1. polar orthorhombic (Pca21) ZrO2 with Ti on 6.25% of the cation sites, (111) film, 0% biaxial strain, one Zr30Ti2O64 SQS, lowest-barrier unconstrained switching path found, 32 f.u.: r2SCAN+rVV10 (remark: not checked against measurements) ferroelectric switching barrier 30.2 meV per formula unit
2. noncentrosymmetric orthorhombic Pca2₁ polymorph of HfO2, coherent (nucleation-free) switching with polar-spacer role reversal, (101) film, -1% biaxial strain: r2SCAN (remark: not checked against measurements) ferroelectric switching barrier 46.1 meV per formula unit, half the switched polarization along c 54.1 μC/cm²
3. polar Pca2₁ ZrO2 containing Mn on 3.12% of cation sites together with compensating O-site vacancies on 1.56% of O sites, zero stress, one Zr31MnO63 SQS supercell, best unconstrained minimum-energy path found for switching 32 f.u.: LDA (remark: not checked against measurements) ferroelectric switching barrier 24.9 meV per formula unit
4. wz-ZnO, (0001) film, ε_xx = ε_yy = -2%, lowest unconstrained switching pathway found, 48 f.u. switched: r2SCAN (remark: not checked against measurements) ferroelectric switching barrier 73.1 meV per formula unit
5. polar orthorhombic (Pca21) ZrO2 with Ge on 6.25% of the cation sites, Zr30Ge2O64 SQS (one configuration), (111) film strained biaxially by -1%, collective polarization reversal, o-t-o path: LDA (remark: not checked against measurements) ferroelectric switching barrier 13.7 meV per formula unit, end-point energy difference of the switching path (final minus initial) at fixed dopant arrangement 3.1 meV per formula unit, half the switched polarization along c 49.9 μC/cm²
6. wurtzite AlN with 16.7% In on the cation sublattice, the In atoms filling neighboring basal planes in turn, stress-free conditions, Al40In8N48 computational cell, concerted polarization reversal of the whole cell via the layered hexagonal geometry: r2SCAN+rVV10 (remark: not checked against measurements) ferroelectric switching barrier 323.3 meV per formula unit, end-point energy difference of the switching path (final minus initial) at fixed dopant arrangement 0.1 meV per formula unit, half the switched polarization along c 132.7 μC/cm²
7. orthorhombic Pca2_1 Hf0.5Zr0.5O2 with Gd and Ce on 12.5% and 6.25% of the cation sites and compensating V_O on 3.12% of the O sites, zero stress, one Hf13Zr13Gd4Ce2O62 SQS supercell, best unconstrained minimum-energy path found for switching 32 f.u.: r2SCAN (remark: not checked against measurements; the polar phase is strongly distorted; a more distorted form of the stress-free polar phase is lower) ferroelectric switching barrier 70.9 meV per formula unit
8. polar orthorhombic (Pca21) ZrO2 with Ce on 6.25% of the cation sites, (111) layer under equibiaxial strain of 0%, one Zr30Ce2O64 special quasi-random cell, domain-wall-free switching through Pbcm with oxygen displaced across the cation layers: PBEsol (remark: not checked against measurements) ferroelectric switching barrier 137.6 meV per formula unit, end-point energy difference of the switching path (final minus initial) at fixed dopant arrangement -0.1 meV per formula unit, half the switched polarization along c 68.2 μC/cm²
9. wurtzite GaN with Sr on 8.33% of the cation sites and Ti on 8.33% of the cation sites, stress-free, one quasi-random Ga40Sr4Ti4N48 cell, uniform polarization reversal through the layered hexagonal structure: r2SCAN (remark: not checked against measurements) ferroelectric switching barrier 402.7 meV per formula unit, end-point energy difference of the switching path (final minus initial) at fixed dopant arrangement 13.8 meV per formula unit, half the switched polarization along c 126.4 μC/cm²
10. polar Pca2₁ Hf0.5Zr0.5O2 containing Ca on 3.12% of cation sites together with compensating O-site vacancies on 1.56% of O sites, (001) layer under equibiaxial strain of +3%, one Zr16Hf15CaO63 special quasi-random cell, domain-wall-free switching through Pbcm with oxygen displaced across the cation layers: HSE06 on r2SCAN+rVV10 geometries (remark: not checked against measurements) ferroelectric switching barrier 197.9 meV per formula unit
11. polar Pca2₁ Hf0.5Zr0.5O2 containing Sc on 6.25% of cation sites together with compensating O-site vacancies on 1.56% of O sites, (001) layer under equibiaxial strain of -1%, one Hf15Zr15Sc2O63 special quasi-random cell, domain-wall-free switching through Pbcm with oxygen displaced across the cation layers: PBEsol (remark: not checked against measurements) ferroelectric switching barrier 147.4 meV per formula unit, end-point energy difference of the switching path (final minus initial) at fixed dopant arrangement 2.2 meV per formula unit, half the switched polarization along c 66.1 μC/cm²
12. indium-doped wurtzite AlN (50% of cation sites), zero stress, single Al24In24N48 SQS, homogeneous polarization switching via the nonpolar h-BN-like phase: r2SCAN (remark: not checked against measurements) ferroelectric switching barrier 344.9 meV per formula unit, end-point energy difference of the switching path (final minus initial) at fixed dopant arrangement 1.4 meV per formula unit, half the switched polarization along c 119.7 μC/cm²
13. germanium-doped wurtzite AlN (12.5% of the cation sites) with 4.17% compensating cation vacancies, zero stress, single Al40Ge6N48 SQS, homogeneous polarization switching via the nonpolar h-BN-like phase: r2SCAN (remark: not checked against measurements) ferroelectric switching barrier 236.9 meV per formula unit, end-point energy difference of the switching path (final minus initial) at fixed dopant arrangement 9.8 meV per formula unit, half the switched polarization along c 134.7 μC/cm²
14. wurtzite AlN with In on 33.3% of the cation sites, (0001) film at -3% biaxial strain, one quasi-random Al32In16N48 cell, lowest unconstrained path found for polarization reversal in 48 formula units: PBEsol (remark: not checked against measurements) ferroelectric switching barrier 99.3 meV per formula unit
15. noncentrosymmetric orthorhombic Pca2₁ polymorph of Hf0.5Zr0.5O2, at zero stress, one Hf16Zr16O64 SQS realization, spatially uniform switching, roles of polar and spacer layers exchanged: r2SCAN (remark: not checked against measurements; another path to the same state is lower) ferroelectric switching barrier 70.1 meV per formula unit
16. polar orthorhombic (Pca21) ZrO2 with Mo on 6.25% of the cation sites and compensating vacancies on 3.12% of the cation sites, stress-free, one quasi-random Zr29Mo2O64 cell, uniform polarization reversal with oxygen crossing the cation planes, through Pbcm: LDA (remark: not checked against measurements) ferroelectric switching barrier 124.2 meV per formula unit, end-point energy difference of the switching path (final minus initial) at fixed dopant arrangement 3.9 meV per formula unit, half the switched polarization along c 66.1 μC/cm²
17. polar Pca2₁ Hf0.5Zr0.5O2 containing Y on 6.25% of cation sites together with compensating O-site vacancies on 1.56% of O sites, ε = +2% (biaxial), (001) film, Hf15Zr15Y2O63 SQS supercell, uniform P reversal, spacer and polar layers trading places: r2SCAN+rVV10 (remark: not checked against measurements; the path passes a structure below both polar states; probably an upper bound) ferroelectric switching barrier 19.8 meV per formula unit
18. yttrium-doped wurtzite GaN (16.7% of cation sites), (0001) film, +2% biaxial strain, one Ga40Y8N48 SQS, lowest-barrier unconstrained switching path found, 48 f.u.: PBEsol (remark: not checked against measurements) ferroelectric switching barrier 76.6 meV per formula unit
19. polar Pca2₁ Hf0.5Zr0.5O2 containing Gd on 6.25% of cation sites together with compensating O-site vacancies on 1.56% of O sites, (111) film, +3% biaxial strain, one Hf15Zr15Gd2O63 SQS, lowest-barrier unconstrained switching path found, 32 f.u.: LDA (remark: not checked against measurements) ferroelectric switching barrier 10.2 meV per formula unit
20. polar Pca2₁ HfO2 containing Ni on 9.38% of cation sites together with compensating O-site vacancies on 4.69% of O sites, stress-free, one Hf29Ni3O61 SQS, homogeneous ferroelectric reversal, oxygen shifting across the cation planes via the Pbcm phase: PBEsol (remark: not checked against measurements) ferroelectric switching barrier 154.6 meV per formula unit, end-point energy difference of the switching path (final minus initial) at fixed dopant arrangement 41.0 meV per formula unit, half the switched polarization along c 71.2 μC/cm²
21. wurtzite AlN with In on 25% of the cation sites, with the dopants filling whole columns along c, stress-free, Al36In12N48 cell, uniform polarization reversal through the layered hexagonal structure: r2SCAN (remark: not checked against measurements) ferroelectric switching barrier 368.4 meV per formula unit, end-point energy difference of the switching path (final minus initial) at fixed dopant arrangement -0.1 meV per formula unit, half the switched polarization along c 126.8 μC/cm²
22. wurtzite GaN with Sc on 16.7% of the cation sites, (0001) film at -3% biaxial strain, one quasi-random Ga40Sc8N48 cell, uniform polarization reversal through the layered hexagonal structure: PBEsol (remark: not checked against measurements) ferroelectric switching barrier 570.2 meV per formula unit, end-point energy difference of the switching path (final minus initial) at fixed dopant arrangement 0.6 meV per formula unit
23. polar orthorhombic (Pca21) ZrO2 with Sc on 12.5% of the cation sites and F on 6.25% of the anion sites, zero stress, one Zr28Sc4O60F4 SQS supercell, best unconstrained minimum-energy path found for switching 32 f.u.: HSE06 on r2SCAN+rVV10 geometries (remark: not checked against measurements) ferroelectric switching barrier 54.2 meV per formula unit
24. boron-doped wurtzite Al0.67Sc0.33N (8.33% of cation sites), 0% biaxially strained (0001) film, disorder represented by a single Al28Sc16B4N48 SQS, concerted polarization flip through the flat-layered hexagonal structure: PBEsol (remark: not checked against measurements) ferroelectric switching barrier 162.5 meV per formula unit, end-point energy difference of the switching path (final minus initial) at fixed dopant arrangement 19.7 meV per formula unit
25. yttrium-doped wurtzite Al0.75Sc0.25N (16.7% of cation sites), +2% biaxially strained (0001) film, disorder represented by a single Al28Sc12Y8N48 SQS, concerted polarization flip through the flat-layered hexagonal structure: r2SCAN (remark: not checked against measurements) ferroelectric switching barrier 149.1 meV per formula unit, end-point energy difference of the switching path (final minus initial) at fixed dopant arrangement 0.2 meV per formula unit
26. polar Pca2₁ ZrO2 containing Y on 6.25% of cation sites together with compensating O-site vacancies on 1.56% of O sites, Zr30Y2O63 SQS (one configuration), (001) film strained biaxially by +1%, collective polarization reversal, o-t-o path: PBEsol (remark: not checked against measurements; the tetragonal structure is no minimum here, so the path may pass by others) ferroelectric switching barrier 34.8 meV per formula unit, end-point energy difference of the switching path (final minus initial) at fixed dopant arrangement 12.3 meV per formula unit, half the switched polarization along c 45.8 μC/cm²
27. polar Pca2₁ Hf0.5Zr0.5O2 containing Gd on 12.5% of cation sites together with compensating O-site vacancies on 3.12% of O sites, zero stress, one Hf14Zr14Gd4O62 SQS supercell, best unconstrained minimum-energy path found for switching 32 f.u.: LDA (remark: not checked against measurements) ferroelectric switching barrier 63.8 meV per formula unit
28. gallium-doped wurtzite Al0.67Sc0.33N (16.7% of cation sites), (0001) film, -3% biaxial strain, one Al24Sc16Ga8N48 SQS, lowest-barrier unconstrained switching path found, 48 f.u.: LDA (remark: not checked against measurements) ferroelectric switching barrier 81.5 meV per formula unit
29. polar orthorhombic (Pca21) HfO2 with Sr on 3.12% of the cation sites and compensating vacancies on 1.56% of the O sites, (111) film at -1% biaxial strain, one quasi-random Hf31SrO63 cell, uniform polarization reversal with oxygen crossing the cation planes, through Pbcm: PBEsol (remark: not checked against measurements) ferroelectric switching barrier 156.0 meV per formula unit, end-point energy difference of the switching path (final minus initial) at fixed dopant arrangement -0.5 meV per formula unit, half the switched polarization along c 64.8 μC/cm²
30. chromium-doped wurtzite AlN (16.7% of cation sites), zero stress, one Al40Cr8N48 SQS supercell, best unconstrained minimum-energy path found for switching 48 f.u.: r2SCAN (remark: not checked against measurements; an electronic state is unsure) ferroelectric switching barrier 76.2 meV per formula unit
31. orthorhombic Pca2_1 ZrO2 with Al and Ce on 6.25% and 3.12% of the cation sites and compensating V_O on 1.56% of the O sites, at zero stress, one Zr29Al2CeO63 SQS realization, spatially uniform switching, roles of polar and spacer layers exchanged: r2SCAN (remark: not checked against measurements) ferroelectric switching barrier 29.3 meV per formula unit, end-point energy difference of the switching path (final minus initial) at fixed dopant arrangement 18.3 meV per formula unit, half the switched polarization along c 42.6 μC/cm²
32. polar Pca2₁ ZrO2 containing Co on 6.25% of cation sites together with compensating O-site vacancies on 3.12% of O sites, at zero stress, one Zr30Co2O62 SQS realization, spatially uniform switching, roles of polar and spacer layers exchanged: r2SCAN+rVV10 (remark: not checked against measurements) ferroelectric switching barrier 45.8 meV per formula unit, end-point energy difference of the switching path (final minus initial) at fixed dopant arrangement 40.7 meV per formula unit, half the switched polarization along c 45.4 μC/cm²